## trigonal Sr3Te2S(10-12) surface [P-3m1], terminated by Sr3Te2S over Sr3Te2S
r²SCAN+rVV10 results
outward displacement of the outermost Te atoms relative to the slab centre: 0.15 Å
outward displacement of the outermost S atoms relative to the slab centre: -0.18 Å